Calculated properties

With r2SCAN meta-GGA, we obtain for ordered Hf₀.₂Ti₀.₈C (R3̄m, rhombohedral) (-3% uniaxial strain along [11-20]) a mean atomic volume of 10.5 Å3/atom.

Calculations on Pb₅STe₂Se₂ (Imm2, orthorhombic) (+0.5% uniaxial strain along [010]) with HSE06 hybrid DFT yield a lattice parameter a of 4.422 Å, a b-axis lattice constant of 6.330 Å, a c lattice constant of 22.16 Å, a calculated density of 7.931 g/cm³, a mean distance to the closest neighbouring atom of 3.070 Å and a shortest Pb–X distance (X in the first shell) of 2.996 Å.

With r²SCANh, we obtain for lithium pertechnetate (LiTcO₄) (Cmcm, orthorhombic) a calculated VBM–CBM gap of 4.50 eV.

With HSE06 hybrid DFT, we obtain for Ru₄Co₅ intermetallic (I4/mmm, tetragonal) a magnetic moment of 1.48 μB per atom.

Calculations on CsKIn₂O₂ (cesium potassium indium oxide) (Cm, monoclinic) with optB88-vdW yield a mean atomic volume of 26.0 Å3/atom.

Calculations on Cu₂ZnSnSe₂Te₂ (P1, triclinic) with PET-OMat-S (machine-learned potential) yield a mean atomic volume of 26.5 Å3/atom.

Calculations on BaSrCdLaTe₄ (Imma, orthorhombic) (Imma order with 100% unlike pairs) with SevenNet-0 (machine-learned potential) yield a K_0 of 34 GPa.

Calculations on ThCu₂Sb₂ (thorium copper antimonide) (P3̄m1, trigonal) (+1.5% biaxial strain in the (0001) plane) with r2SCAN meta-GGA yield a mean atomic volume of 24.1 Å3/atom.